Simulation summary

GGA-PBE predicts that Sc3In2N5 (space group R-3m) (remark: doubtful: it includes the strain energy of another functional's geometry) has a formation enthalpy of -0.99 eV atom⁻¹. GGA-PBE gives Mo1 O6 W1 (space group P4mm, #99) a formation enthalpy of -2.04 eV atom⁻¹. GGA-PBE predicts that O9 Pb3 Ti2 Zr1 (space group P4mm, #99) has a CBM effective mass of 0.97 m_e. GGA-PBEsol gives Al1 B1 N2 (space group R3m, #160) (+2% biaxial strain in the (0001) plane) (remark: doubtful) a direction-averaged hole mass mh (harmonic mean) of 0.655 m_e. DFT-LDA predicts that C2 Pb1 Ti4 Zn1 (space group P-6m2, #187) has a density of states within about 0.2 eV of the Fermi energy of 0.505 states/eV per atom. r²SCAN predicts that Mo1 Si6 Ti1 Zr1 (space group P2, #3) has a density of states within about 0.2 eV of the Fermi energy of 0.251 states/eV per atom. vdW-DF-C09 gives Ba2 Nb1 O6 Zr1 (space group P4/mmm, #123) a volume per atom of 14.2 A^3/atom. MACE-MPA-0 (machine-learned potential) gives Cu1 Ni1 Ti2 (space group P21/m, #11) (-0.75% uniaxial strain along [001]) a volume per atom of 14.0 A^3/atom. GGA-PBE gives BaSrMn2O6 (space group P-6m2) (spins alternating (0001) planes) a maximum local spin moment of 2.245 μ_B and an energy referenced to the solution from a ferromagnetic initial guess of -257.6 meV per Mn atom. GGA-PBEsol predicts that HZO (space group Cmmm, #65) has a volume per atom of 12.6 A^3/atom. Tersoff (force field) predicts that Ge3 Si1 (space group R3m, #160) (-1.2% biaxial strain in the (11-20) plane) has a min. optical phonon freq. at Γ (imag. as negative) of 117.6 cm-1. SCAN gives RuIrSi4 (space group R-3m) a density of states within about 0.2 eV of the Fermi energy of 0.519 states/eV per atom. When unstrained BN (hexagonal, P63/mmc) is measured, the band gap is 5.8 eV (direct). GW (G0W0 from PBE) predicts that w-boron nitride (+2% biaxial strain in the (10-10) plane) has a calculated bandgap of 6.72 eV. MACE-MPA-0 (machine-learned potential) predicts that Co1 Fe5 Ni1 Pt1 (space group P4/mmm, #123) has a min. optical phonon freq. at Γ (imag. as negative) of 97.30 cm-1. GGA-PBEsol predicts that Ni9 Pd1 Pt2 (space group P4/mmm, #123) has a density of states within about 0.4 eV of the Fermi energy of 1.517 states/eV per atom, a spin polarisation near the Fermi level of -62.60 % and a maximum local spin moment of 0.771 μ_B. GLLB-SC predicts that arsenic trisulfide (space group P-1, #2) (-2.25% uniaxial strain along [100]) has a CBM effective mass of 0.78 m_e. GGA-PBE predicts that O5 Sb1 Ta1 (space group I4mm, #107) (remark: without LO-TO splitting) has a top zone-centre optical mode of 982 cm-1. PET-MAD-S 1.6 (machine-learned potential) gives Cd1 S3 Se1 Zn3 (space group Cm, #8) a min. optical phonon freq. at Γ (imag. as negative) of 51.59 cm-1. GGA-PBEsol gives Ga2 In1 P3 (space group Imm2, #44) (at 4 GPa) a calculated bandgap of 1.31 eV. r2SCAN+rVV10 predicts that orthorhombic cesium lead bromide (+2% uniaxial strain along [100]) has a CBM effective mass of 0.71 m_e. r2SCAN+D3(BJ) gives S1 Se5 Ti1 Zr2 (space group Cm, #8) (+1% uniaxial strain along [010]) a strain energy of 0.788 meV atom⁻¹ and a uniaxial normal stress (compression negative) of 1.134 GPa. optB88-vdW predicts that Ga1 N3 Sc1 Y1 (space group C2/m, #12) (on the lattice of YScAlN3) has a CBM effective mass of 0.35 m_e. GGA-PBE predicts that As3 Ga2 In1 (space group C222, #21) has a formation enthalpy of -0.30 eV atom⁻¹. GGA-PBEsol gives As1 In4 Sb3 (space group P3m1, #156) (on the lattice of Ga4Sb3As) a density of states within about 0.2 eV of the Fermi energy of 0.031 states/eV per atom.